Computed values

β-Si3N4(0001) with a NH2 coverage of 6.0 nm⁻² and a NH coverage of 6.0 nm⁻², etch step (*N)2(*NH)Si(NH2) + HCl(g) + H2O(g) → (*N)2(*NH)SiCl + H2O(g) + NH3(g) (HCl replacing NH2, with H2O as the proton's relay), in-plane supercell area: 1.50 nm2
functional: transition-state theory on ωB97M-V//r2SCAN+rVV10 with a CCSD(T) cluster correction
remark: r2SCAN+rVV10 missed its lab check on barriers; a higher saddle may lie on the way; the saddle covers only a later part of the step
log10(k/s⁻¹) from the adsorbed state at 25 °C: -22.3
log10(k/s⁻¹) from the adsorbed state at 250 °C: -6.8
log10(k/s⁻¹) from the adsorbed state at 600 °C: 1.5

hexagonal ruthenium (Ru) (space group P63/mmc), interstitial B paired with interstitial N, 96-site cell, pair separation 4.30 Å, no common host neighbours, B with 6 and N with 6 Ru neighbours
functional: RPBE on rescaled r2SCAN geometries
remark: not checked against measurements; may not be converged with the cell's size; may not be converged with the k-mesh
binding energy E_b (positive values indicate an attractive interaction): 0.039 eV

reaction Al(iPr-amd)(CH3)* → Al(CH3)* + iPr-amd* on Co(0001), iPr-amd: N,N'-diisopropylacetamidinate
functional: RPBE//rev-vdW-DF2
E_a from the adsorbed reactant: 0.94 eV

reaction Hf(CH3O)(MeCp)2(CH3)* → Hf(CH3O)(MeCp)2* + CH3* on Hf/N-terminated HfN(100)
functional: rev-vdW-DF2
remark: this method missed its lab check; DFT didn't follow the whole path
E_a from the adsorbed reactant: 0.79 eV
transition-state energy relative to the gas-phase reactant: -1.47 eV

SiCl2CH3* → SiClCH3* + Cl* on Si-terminated HfSi(210) (b < c < a)
functional: optB88-vdW//rev-vdW-DF2
remark: not checked against measurements
reaction energy for separately adsorbed reactants and products: -0.23 eV

gaseous In(vinyl)2, name: divinylindium
functional: binary-encounter-Bethe (BEB) theory on G0W0 levels//ωB97X-D3(BJ)
remark: not checked against measurements
rate coefficient for ionization by electron impact (Maxwell–Boltzmann distribution, k_BT_e = 2 eV): 9e-16 m³/s
rate coefficient for ionization by electron impact (Maxwell–Boltzmann distribution, k_BT_e = 3 eV): 5.3e-15 m³/s
rate coefficient for ionization by electron impact (Maxwell–Boltzmann distribution, k_BT_e = 5 eV): 2.8e-14 m³/s
rate coefficient for ionization by electron impact (Maxwell–Boltzmann distribution, k_BT_e = 10 eV): 1.2e-13 m³/s

ZrCl4 adsorption complex on clean Ni(100), intact molecule, surface coverage 1.04 nm^-2
functional: r2SCAN+rVV10
surface deformation energy: 0.56 eV
adsorbate distortion energy: 3.21 eV
ΔE_int of the deformed adsorbate and slab: -7.18 eV
nonlocal dispersion component of E_ads: -0.83 eV
ΔE_ZPE on adsorption: 0.01 eV
highest normal-mode wavenumber of the adsorbate in the harmonic approximation: 331 cm⁻¹

Pb2ZrTiO6 (space group R3m), interstitial Li
functional: r2SCAN with HSE06 band edges
remark: a lower state may be missing; a further charge may be stable
only stable charge state: 1 e

zinc oxide (ZnO), complex formed by a Zn vacancy defect and Zn-site In, lowest-energy configuration for each charge state
functional: HSEsol
remark: not checked against measurements
trap level E_t − E_v (+/0): 0.36 eV
shift per unit pressure of the (+1/0) defect level measured from the valence band edge, E_T − E_V: -21 meV/GPa
d[E_C − ε(+1/0)]/dP: 35 meV/GPa

the gas-phase ligand exchange Rh(acac)(cod) + AlCl3 → Rh(cod)Cl + Al(acac)Cl2, acac: acetylacetonate, cod: 1,5-cyclooctadiene
functional: ωB97M-V//ωB97X-D3(BJ)
remark: not checked against measurements; a lower saddle may exist; a far lower saddle may exist
singlet TS enthalpy at 298 K with respect to the isolated reactants (step 2 of 2): -149.9 kJ mol⁻¹

sinoite (disilicon dinitride oxide), Si-site Sc, charge +1, spin 1, about C1 symmetry, nucleus: Si with 1 O at 1.61 Å and 3 N at 1.71 to 1.75 Å, 1.75 Å from the atom with the most spin
functional: r2SCAN on HSE06 geometries
remark: the isotropic part lacks core polarization
²⁹Si isotropic hyperfine coupling constant: 14.3 MHz
anisotropic ²⁹Si hyperfine constant b (A∥ = a + 2b): -0.22 MHz

(110) face of zinc-blende ZnS covered with one H2S per outermost zinc atom, with one in three molecules dissociated into SH and H, band of the Zn-S stretch of SH bonded to Zn (one mode per cell) at the reacting site before the step S-H* + MoO2Cl2 → S-MoO2Cl* + HCl, slab model with a cell area of 1.2 nm²
functional: r2SCAN+rVV10
remark: less sure, as it couples to atoms that were held
ω_harm: 311 cm⁻¹
harmonic vibrational frequency upon H-to-D isotopic substitution: 307 cm⁻¹

hydroxylated α-Al2O3(0001), with 15.3 bridging OH per nm², reaction O-H* + GeBr4 → O-GeBr3* + HBr (first ligand exchange), computational cell spanning 1.37 nm^2
functional: HSE06-D3(BJ)//r2SCAN+rVV10
remark: r2SCAN+rVV10 missed its lab check on barriers; a lower path may exist; the saddle covers only part of the step
intrinsic activation energy (adsorbed state to transition state): 0.70 eV
energy of the transition state with respect to the infinitely separated reactants: -0.05 eV
maximum rise in energy from any state to a later one on the full reaction and desorption profile: 0.87 eV

amorphous indium gallium oxide with an atomic In:Ga ratio of 1:2, O atom (bonded to 3 Ga; 3.02 Å from the defect) at an O vacancy with two H 3.5 and 4.1 Å away (charge 0; as two H on metals; the missing O was bonded to 1 In and 2 Ga; the metals nearest to the vacant site are Ga at 2.0 Å, In at 2.0 Å, Ga at 2.3 Å, In at 3.0 Å and In at 3.5 Å)
functional: LAK on r2SCAN geometries
remark: such values missed their lab check; a learned potential made the glass
¹⁷O NMR quadrupolar coupling parameter C_Q: 5.04 MHz

gallium antimonide (GaSb), complex formed by a Sb vacancy defect and Sb-site Si, charge +2, atom: Sb with 4 Ga at 2.60 to 2.69 Å, 4.4 Å from the defect
functional: PBEsol ΔSCF on r2SCAN geometries
remark: such values missed their lab check, which had only other elements; one k-point can split like atoms by about 0.3 eV
Sb 3d core-level binding energy shift from the defect-free crystal: 0.44 eV

AlCl3 adsorbed on Al-terminated RuAl(100) precovered with 1.9 tmm per nm², 1.07 nm² cell, tmm: trimethylenemethane
functional: rev-vdW-DF2
Bader net charge Q_ads: -0.45 e
ΔΦ (after minus before adsorption): 0.56 eV
upper end of the adsorbate's harmonic vibrational spectrum: 455 cm⁻¹

amorphous gallium zinc oxide with an atomic Ga:Zn ratio of 5:1, Ga atom (with a share of the trapped electrons; neighbours O at 1.80, 1.90 and 1.96 Å; nearest metal Ga at 2.35 Å; 1.77 Å from the defect) at an O vacancy holding one H (charge -1; as H on metal; the missing O was bonded to 3 Ga; nearest metals Ga at 1.8 Å, Ga at 1.8 Å, Ga at 1.9 Å, Zn at 3.6 Å and Ga at 3.6 Å)
functional: LAK ΔSCF on r2SCAN geometries
remark: not checked against measurements; a learned potential made the glass; metals trap two of the electrons; without the cell's charged background, about 0.2 eV higher per unit of positive charge
Ga 2p XPS binding energy shift vs. the mean over Ga atoms in the defect-free film: -1.01 eV

TiN (space group Fm-3m), Bi on Ti's site, rich limits set by the pure elements or spontaneous vacancies, ignoring other compounds
functional: DFT-r2SCAN
remark: not checked against measurements
Bi impurity formation energy in the Ti-rich limit, referenced to bulk Bi: 9.05 eV
Bi impurity formation energy in the N-rich limit, referenced to bulk Bi: 6.84 eV

W5Si3 (space group I4/mcm), W5Si3-type structure, in tension along [001], other stresses relaxed
functional: DFT-r2SCAN
remark: past the first instability in r2SCAN
strain energy at 7.5% tensile strain: 68.0 meV atom⁻¹
strain energy at 10% tensile strain: 112.3 meV atom⁻¹
strain energy at 12.5% tensile strain: 162.9 meV atom⁻¹
strain energy at 15% tensile strain: 216.9 meV atom⁻¹
strain energy at 17.5% tensile strain: 273.1 meV atom⁻¹
strain energy at 20% tensile strain: 331.1 meV atom⁻¹

single Ag adatom at a close-packed step on the Al(100) surface
functional: transition-state theory on r2SCAN+rVV10
remark: this method missed its lab check on barriers
periphery-diffusion hopping rate per path along the foot of the step at 25 °C: 390000 s⁻¹
periphery-diffusion hopping rate per path along the foot of the step at 100 °C: 9.5e+06 s⁻¹
periphery-diffusion hopping rate per path along the foot of the step at 250 °C: 3.6e+08 s⁻¹
periphery-diffusion hopping rate per path along the foot of the step at 400 °C: 2.7e+09 s⁻¹

F-covered Rh(100) surface (atomic F adlayer), periodic surface cell of 1.16 square nanometres
functional: r2SCAN+rVV10//rev-vdW-DF2
adlayer formation energy per adsorbate at 0.9/nm², with gas-phase F2 as the reference state: -3.13 eV
adlayer formation energy per adsorbate at 2.6/nm², with gas-phase F2 as the reference state: -3.14 eV
adlayer formation energy per adsorbate at 5.2/nm², with gas-phase F2 as the reference state: -3.11 eV
adlayer formation energy per adsorbate at 7.7/nm², with gas-phase F2 as the reference state: -3.05 eV
adlayer formation energy per adsorbate at 10.3/nm², with gas-phase F2 as the reference state: -2.96 eV
adlayer formation energy per adsorbate at 13.8/nm², with gas-phase F2 as the reference state: -2.81 eV

Si-N bond breaking by HF(aq) in SiCN modeled as a SiF3-N(CH3)2 cluster, with 3 extra explicit water molecules and 1 M etchant, via an associative route
functional: r2SCAN-D4/SMD//B3LYP-D4
remark: this method missed its lab check; rough, as its top isn't a saddle; ωB97M-V's Si-N barriers are far below those from measured etch rates
effective activation Gibbs energy at 25 °C (maximum rise above the lowest preceding minimum, reactants included): 56.1 kJ mol⁻¹
decadic logarithm of the Eyring–Polanyi rate per bond in s⁻¹ at 25 °C with etchant at 1 mol dm⁻³: 3.0

rutile tin dioxide (space group P42/mnm), Sn vacancy defect, total magnetic moment 1 μB for q = -3 and 0 μB for q = -4
functional: DFT-r2SCAN
remark: an unsure charge correction; such barriers missed their lab check, and real ones can be far lower
classical electron-capture energy barrier from the crossing of the configuration-coordinate curves, initial charge -3: 0.05 eV

reconstructed hydroxylated tetragonal SrTiO3(001) with SrO termination, μ2-OH bridging two Sr plus lattice OH, after substitution of 6.6 OH/nm² by Cl, removal of one surface atom as SrCl2(g), in-plane supercell area: 1.21 nm2
functional: r2SCAN+rVV10
remark: not checked against measurements; a rebuilt layer, which a real surface needn't reach; an upper bound
removal energy at the easiest site found, with any ligands taken from the surface: 3.81 eV